Computed values

LaNiPtSn2 (space group P2_1/m, no. 11) by r2SCAN => average atomic basin volume of lanthanum from Bader analysis 22.6 Å^3, average atomic basin volume of nickel from Bader analysis 16.4 Å^3, average atomic basin volume of platinum from Bader analysis 26.5 Å^3, average atomic basin volume of tin from Bader analysis 21.2 Å^3
ordered Mg0.75Cd0.25Po (space group P-43m, no. 215) by r2SCAN+rVV10 => first-neighbor distance r(Mg–Po) 2.87 Å, first-neighbor distance r(Cd–Po) 2.91 Å
LaNi2Ge2 (space group P4/nmm, no. 129) by r2SCAN => E_f -0.70 eV atom⁻¹
Y3NiAl (space group Pnma, no. 62) by r2SCAN => abs(CQ) for Al 3.90 MHz, highest zero-field quadrupole resonance frequency of the Al nuclei 1.15 MHz
Ca3PtSi3 (space group C2/m, no. 12) by r2SCAN => average atomic basin volume of calcium from Bader analysis 14.1 Å^3, average atomic basin volume of platinum from Bader analysis 27.7 Å^3, average atomic basin volume of silicon from Bader analysis 26.8 Å^3
C3H6AuIN2S (space group P2_1/c, no. 14) by r2SCAN+rVV10 shifted to the HSE06 gap => direct-transition absorption onset at α = 1 × 10⁴ cm⁻¹ 3.62 eV, computed absorption edge offset above Eg 0.05 eV, direct-transition absorption onset at α = 10 × 10⁴ cm⁻¹ 3.65 eV, direct optical absorption coefficient α at λ = 589 nm 0.00 per μm, ideal solar cell efficiency for a 0.5 μm thick absorber with direct absorption only 0.8 %
Cs2VTe2Se (space group C2/m, no. 12) by r2SCAN+rVV10 => highest spin moment in any atom-centred sphere 0.50 μB
C32H28F6N8O4Zn (space group P-1, no. 2) by r2SCAN+rVV10 => elastic stiffness constant C44 8.3 GPa, elastic stiffness constant C55 5.7 GPa, elastic stiffness constant C66 11.0 GPa, elastic stiffness constant C14 1.2 GPa, elastic stiffness constant C15 -2.4 GPa, elastic stiffness constant C16 -1.0 GPa
Sr2MgZn3Si4 (space group P-4m2, no. 115) by r2SCAN => E_f -0.32 eV atom⁻¹
KGe5Br11 (space group C2/m, no. 12) by r2SCAN+rVV10 => computed minimum direct band gap 2.34 eV
La6Sn2C (space group Fm-3m, no. 225) by r2SCAN => electron occupation of the 5d subshell per lanthanum atom 2.2, occupied La 5d band center relative to the Fermi level -1.72 eV, electron occupation of the 4f subshell per lanthanum atom 0.2, occupied La 4f band center relative to the Fermi level -1.48 eV, electron occupation of the 5s subshell per tin atom 1.4, occupied Sn 5s band center relative to the Fermi level -7.16 eV
Rb2CaThS4 (space group P2/m, no. 10) by HSE06 => computed minimum direct band gap 3.27 eV, computed E_gap with SO coupling 3.18 eV, computed spin-orbit-corrected direct band-gap energy 3.25 eV
Mg5Au6In (space group Immm, no. 71) by r2SCAN => hyperbolic bandwidth 0.00 eV, ⟨ε2^inter⟩ (800–2500 nm) 44
NbRhGa (space group P-6m2) by r2SCAN => interband ε2 at 3 eV 15, interband ε2 at 5 eV 14
La3Au2In (space group P4/mmm, no. 123) by r2SCAN => interband ε2 at 0.5 eV 64, interband ε2 at 0.75 eV 38, interband ε2 at 1 eV 36, interband ε2 at 1.25 eV 28, interband ε2 at 1.5 eV 22, interband ε2 at 2 eV 19
Hf2RuPt (space group Cmcm) by r2SCAN => ρλ figure of merit along the worst transport axis 83.9 ×10⁻¹⁶ Ω m²